added Sn atom in a-WSi2, relaxation started from the biggest holes in the network, averaged over sites by RPBE on r2SCAN geometries (remark: not checked against measurements; a learned potential made the glass) → incorporation energy with respect to bulk Sn 1.22 eV
the reaction N2H4* → 2 NH2* on Mo(321) precovered with 1.2 C6H6 per nm², 1.67 nm² cell by rev-vdW-DF2 (remark: this method missed its lab check on clean surfaces' barriers; no saddle was found on the path) → energy of the highest point on the proposed path relative to the adsorbed reactant 0.07 eV, proposed-path peak energy vs. separately adsorbed products 3.59 eV
the reaction AlH(CH3)2* → AlH(CH3)* + CH3* on Al/Rh-terminated RhAl(110) precovered with 3.0 CH2CHCH2 per nm², 1.01 nm² cell by optB88-vdW//rev-vdW-DF2 (remark: this method puts whole depositions too far uphill) → reaction energy with each species adsorbed separately 0.17 eV
C2H2(ads) → 2 CH(ads) on NiAl(100) with Al termination by RPBE//rev-vdW-DF2 → activation barrier relative to the adsorbed reactant 1.94 eV, transition-state energy relative to the gas-phase reactant -0.59 eV
amorphous In-Zn mixed oxide with a molar In-to-Zn ratio of 1:1, O atom (bonded to 2 In and 2 Zn; 2.97 Å from the defect) at an O vacancy holding one H (charge +1; as H on metal; the missing O was bonded to 2 In and 2 Zn; nearest metals Zn at 1.9 Å, In at 2.1 Å, In at 2.2 Å, Zn at 2.3 Å and Zn at 3.0 Å) by r²SCAN (remark: not checked against measurements; a learned potential made the glass; without the cell's charged background, about 0.2 eV higher per unit of positive charge; with the core hole its sign may differ) → initial-state O 1s core-level binding energy shift relative to the O average in the defect-free film -0.13 eV, initial-state O 1s core-level binding energy shift relative to the same atom in the defect-free structure 0.07 eV
4H-silicon carbide, Al-Al pair (Al_Si–Al_Si), hexagonal–hexagonal Si site pair, spin magnetic moment per defect of 1 μB at charge -1 and 0 μB at charge -2 by DD-r2SCAN (remark: the pair isn't bound at some charges) → transition level ε(-1/-2) measured from the VBM 0.96 eV, transition level ε(-1/-2) measured down from the CBM 2.55 eV
ordered Hf0.5Zr0.5O2 (Pc), Al-W pair (Al_Hf–W_Hf), polar orthorhombic phase, Hf and Zr in alternate (001) planes, charge 0, spin 1/2, about C1 symmetry, nucleus: Al with 6 O at 1.89 to 2.13 Å, part of the defect, 3.76 Å from the atom with the most spin by DD-PBE0 on HSE06 geometries → N↑ − N↓ in the atom's Voronoi cell 0.000 electrons
vacuum-separated ZrO2 (111) slab containing 6 cation layers and constructed from the monoclinic structure (space group P21/c), bare slab, 1 Sr_Zr + 1 V_O per 49 Å² cell, Sr in the 2nd cation layer by r2SCAN on r2SCAN+rVV10 geometries (remark: not checked against measurements; includes a lasting rearrangement of the host) → E_sol vs. SrO (rock salt, consumed) and ZrO2 (monoclinic, released) 0.152 eV per Sr, change in vacuum-level discontinuity on dopant incorporation (surface near the dopants minus remote surface) -0.52 eV
a-In–Ga–Zn–O with cation ratio In:Ga:Zn = 1:2:1, Zn atom (bonded to 4 O at 1.94 to 2.03 Å), no defects, quench #5 by r²SCAN (remark: such values missed their lab check; a learned potential made the glass) → ⁶⁷Zn C_Q 16.5 MHz, electric-field-gradient (EFG) asymmetry η 0.69
polar o-HfO2 co-doped on the cation sublattice with Y (6.25%) and W (3.12%), no applied stress, one SQS realization with cell contents Hf29Y2WO64 by r2SCAN+rVV10 → mass per unit volume 10.201 g cm⁻³, effective infrared-active mode frequency 304 cm-1
Ge(100)-(2×1) with two H atoms per dimer, one at each end, Si atom (in Cl5Si2; bonded to 2 Cl and Si, and to Ge of the surface) of the adsorbed product of the step Ge-H* + Si2Cl6 → Ge-Si(SiCl3)Cl2* + HCl (SiCl3 = trichlorosilyl), adsorbed at a surface density of 0.78 × 10¹⁴ per cm² by r2SCAN ΔSCF on r2SCAN+rVV10 geometries (remark: not checked against measurements; the product may have lower forms) → Si 2p3/2 CLS vs. the Si site with 3 Cl and one Si as bonded neighbors in gas-phase Si2Cl6 -2.94 eV, initial-state Si 2p3/2 CLS vs. Si with 3 Cl and one Si as nearest neighbors in Si2Cl6 vapor -0.97 eV, Si 2p3/2 final-state shift vs. Si with 3 Cl and one Si as nearest neighbors in Si2Cl6 vapor -1.97 eV
the reaction Co(acac)2* + O* → Co(acac)* + CH3C(O)2CHC(CH3)O* on Co(0001), acac: acetylacetonate by r2SCAN+rVV10//rev-vdW-DF2 (remark: this method puts whole depositions too far uphill; its magnetic state may differ from rev-vdW-DF2's) → reaction energy with each species adsorbed separately 0.31 eV
α-In2Se3-type Ga2S2Se monolayer ordered S-Ga-Se-Ga-S upward, in a form that is polar, but stacked as AbBaC, on the polar form's lattice by DFT-LDA (remark: not checked against measurements; the gap closes away from the polar form, so it's sensitive to the k-mesh) → total energy referenced to the polar state 4.09 meV per 5-atom cell
tantalum mononitride (Fm-3m), mode I cleavage on (100), stepped cut, 3.11 × 6.22 Å cell by RPBE on rescaled r2SCAN geometries (remark: not checked against measurements; may be of another magnetic state; in r2SCAN the structure is unstable, or nearly so, even before it's strained; may depend on the slab's thickness; the clean faces are a reconstruction, which may need heat to form; the slab has begun to turn into another phase) → Griffith work of fracture after relaxation (both fracture surfaces together, lowest-energy structure identified by r2SCAN) 0.384 J m⁻²
(101) surface of α-cristobalite SiO2 with a single-silanol density of 4.9 nm⁻², O atom (in C3H9O5Si; bonded to O and Si) of the adsorbed product of the step O-SiMe(OMe)2* + O3 → O-Si(OMe)2(OOOMe)* (earlier: SiMe(OMe)3 binds at O-H and loses OMe as MeOH), adsorbed at a surface density of 0.61 × 10¹⁴ per cm² by r2SCAN ΔSCF on r2SCAN+rVV10 geometries (remark: not checked against measurements; the product may have lower forms) → initial-state contribution to the O 1s core-level shift relative to O bonded to O in gas-phase O3 -1.45 eV
SiH2I2* → SiHI2* + H* step on Si-terminated Mo3Si(110) at a PF3 precoverage of 3.7 nm⁻², 1.35 nm² surface supercell by harmonic transition-state theory on optB88-vdW//rev-vdW-DF2 (remark: the same calculation in rev-vdW-DF2 missed its lab check on clean surfaces' barriers; the layer rearranges into a higher form than its reference, and a lower one may exist; the saddle is mainly another motion than the bond's breaking) → log10 of the forward rate coefficient in s⁻¹ at 200 °C 12.2, log10 of the forward rate coefficient in s⁻¹ at 300 °C 12.2, log10 of the forward rate coefficient in s⁻¹ at 400 °C 12.2, log₁₀ of the reaction probability per gas-surface collision at 300 °C, without blocking by the layer 0.0
a-InGaZnO4 model prepared by cooling at 3 K/ps, Ga atom (bonded to 5 O at 1.88 to 2.04 Å), no defects, quench #6 by r²SCAN (remark: such values missed their lab check; a learned potential made the glass; the sign means little, as η is near 1) → ⁷¹Ga quadrupole coupling constant (C_Q) 13.1 MHz, electric-field-gradient (EFG) asymmetry η 0.93
monoclinic ZrO2 (P21/c), Ge on Zr's site next to interstitial F, charge 0, spin 1/2, about C1 symmetry, nucleus: O with 3 Zr at 2.06 to 2.14 Å, 2.49 Å from the atom with the most spin by HSE (remark: a lower, rearranged state exists) → ¹⁷O principal hyperfine coupling constant (smallest in magnitude) -0.62 MHz, principal component of A(¹⁷O) with the second-largest magnitude -0.78 MHz, largest-magnitude principal value of the ¹⁷O hyperfine tensor -19.2 MHz, core contribution to the ¹⁷O Fermi contact term 4.95 MHz
amorphous Ga-Zn mixed oxide with a molar Ga-to-Zn ratio of 2:1, O atom (bonded to 2 Ga and 1 Zn at 1.82 to 1.98 Å), no defects, quench #6 by r²SCAN (remark: such values missed their lab check; a learned potential made the glass) → ¹⁷O QCC (C_Q) 5.71 MHz, electric-field-gradient (EFG) asymmetry η 0.60
Br/Nb(110) with 1.1 Br atoms nm⁻² adsorbed on the originally clean surface, surface unit cell of 0.92 nm² by rev-vdW-DF2//r2SCAN+rVV10 (remark: r2SCAN+rVV10 missed its lab check on level shifts) → Φ 4.57 eV, ΔΦ relative to the unmodified surface -0.15 eV
layered hexagonal (held flat) Al0.75Sc0.25N with Mg on 8.33% of the cation sites and Si on 8.33% of the cation sites, stress-free, one quasi-random Al28Sc12Si4Mg4N48 cell by DFT-LDA (remark: not checked against measurements) → unit-cell dimension a 3.382 angstrom, c lattice parameter 4.201 angstrom
a regular Al-O bond near the interface of amorphous Al2O3 on amorphous SiO2, 0.6 Å into the amorphous Al2O3 from interface 1, total charge 0, reaction: among the atoms of Al-O + HF, a step that breaks Al-O, Al-O, Al-F and O-H and forms Al-F, Al-F, O-H and O-H by HISS (remark: one path at one site in one model; a more direct path may be much lower; not checked against measurements) → Ea,fwd 2.62 eV, activation energy for the reverse reaction, Ea,r 2.27 eV
otherwise hydrogen-covered silicon (110) face, band of the Si-H stretch of SiH bonded to three Si (4 modes per cell) beside the reacting site before the step SnCl4(g) → SnCl3* + Cl* (at two bonded surface atoms (bare Si and bare Si)), 1.3 nm² supercell by rev-vdW-DF2 → harmonic freq. (intensity-weighted avg.) 2064 cm-1
reaction Ni(Me-amd)* → Ni* + Me-amd* on Si-terminated NiSi2(111) precovered with 5.2 Cl per nm², 1.15 nm² cell, Me-amd: N,N'-dimethylacetamidinate by optB88-vdW//rev-vdW-DF2 (remark: the same calculation in rev-vdW-DF2 missed its lab check on clean surfaces' barriers; the clean surface was searched harder than the layer) → change in transition-state energy from the clean surface, with both energies relative to the gas 0.01 eV